Calculated properties

We ran GGA-PBEsol on the (110) intermetallic Fe5Pt4Pd surface (P2/m, #10) (6.9 Å film) and found that its mean distance to the nearest neighbour is 2.545 Å, its distance between the film's outermost nuclei is 6.226 Å and its shortest distance between two atoms is 2.487 Å. We ran r²SCAN on cesium lead thallium bromide (CsPbTlBr6) (P312, #149) and found that its computed band gap is 1.75 eV. We ran HSE on the point defect Se_P^{×} in Cu3PSe4 (P-43m, #215) (32-atom cell) and found that its density of states within about 0.4 eV of the Fermi level is 0.231 states/eV per atom. We ran GGA-PBEsol on the (110) intermetallic Mn4FeNi5 surface (C2/m, #12) (7.7 Å film) and found that its mean distance to the nearest neighbour is 2.381 Å, its distance between the film's outermost nuclei is 6.941 Å and its shortest distance between two atoms is 2.277 Å. We ran HSE on Sc2PbZrO6 (R3) and found that its lattice constant a is 5.560 Å and its lattice constant c is 14.63 Å. We ran r²SCAN on As substituting for O (4-fold site) in In2Ge2O7 (Fd-3m) (1 in 28) and found that its lattice constant a is 9.920 Å, its mean distance from the doped site to its 4 nearest neighbours is 2.427 Å and its change in volume per atom is 5.674 %. We ran DFT-LDA on the point defect Pd_Pb in lead oxide (PbO2) (Pnma, #62) (1 in 8) (remark: doubtful: it includes the strain energy of another functional's geometry) and found that its substitution energy is 1.61 eV. We ran optB88-vdW on ordered Ta0.25Nb0.75As0.125P0.875 (Amm2, #38) and found that its computed gap between filled and empty levels is 0.000 eV. We ran r2SCAN+SOC on the (10-10) surface of Mg3La3Ir2Au (P-62m) (13.1 Å film) (remark: doubtful: it includes the strain energy of another functional's geometry) and found that its surface energy is 0.94 J/m². We ran optB88-vdW on the (110) intermetallic Sc2ZrZn surface (P4/mmm, #123) (6.8 Å film) and found that its work function is 3.65 eV. We ran AM05 on the point defect Br_S (next to 3 Ba and 3 Y) in barium yttrium sulfide (BaY2S3) (P-3m1, #164) (8.33% Br) and found that its density of states within about 0.4 eV of the Fermi level is 0.401 states/eV per atom. We ran r²SCAN on the point defect Sc_Gd (18-fold site) in gadolinium nickel arsenide (Gd2Ni12As7) (P-6, #174) (1 in 4) and found that its substitution energy is 0.40 eV. We ran DFT-LDA on the (11-20) surface of Ti2SnN (R3m) (7.7 Å film) and found that its work function is 3.78 eV. We ran rVV10 on Cl substituting for Te in Sr2TeI2 (P-3m1) (1 in 7) (remark: doubtful) and found that its substitution energy is 0.13 eV. When the (010) surface of La2GaAl5 (Amm2) (16.5 Å film) is calculated with r²SCAN, the surface energy is 1.20 J/m². We ran r²SCAN on rhodium palladium selenide (Rh5PdSe8) (F222, #22) and found that its density of states within about 0.4 eV of the Fermi level is 0.504 states/eV per atom. When intermetallic CaLaAuCu (F-43m, #216) is calculated with GGA-PBEsol, the density of states within about 0.4 eV of the Fermi level is 0.666 states/eV per atom. When a two-dimensional (2D) nanosheet of Mo2VSe5Te (Cm, #8) (2 layers) is calculated with r2SCAN+D3(BJ) (remark: doubtful), the work function is 5.52 eV. When ordered Cs0.5Na0.5Li2Bi (P3m1, #156) is calculated with GGA-PBEsol, the density is 4.097 g/cm³, the mean distance to the nearest neighbour is 2.942 Å, the lattice constant a is 4.871 Å, the lattice constant c is 11.87 Å, the mean distance from Na to its 6 nearest neighbours is 3.304 Å and the mean distance from Li to its 6 nearest neighbours is 2.895 Å. We ran SevenNet-0 (machine-learned potential) on a neutral H interstitial in PdAu14In (Amm2) (32-atom cell, from the pure elements) and found that its formation energy is 0.39 eV. We ran SevenNet-l3i5 (machine-learned potential) on the point defect Al_Ru^{×} (next to 6 Al, 6 Ru and 2 Ta) in intermetallic TaRu5Al4 (P-1, #2) (30-atom cell, from the pure elements) and found that its formation energy is 0.61 eV. When Cl substituting for C (site 3 of 3) in Ta4Nb2C5 (C2/m) (20% Cl) is calculated with MS0, the density of states within about 0.4 eV of the Fermi level is 0.412 states/eV per atom. When the (110) intermetallic TaAu2Cu surface (P4/mmm, #123) (4.1 Å film) is calculated with GGA-PBEsol, the surface energy is 1.79 J/m². We ran r2SCAN+rVV10 on a two-dimensional (2D) nanosheet of ordered BiSbS0.5Te2.5 (P2/m, #10) (2 layers) and found that its electron affinity is 4.49 eV.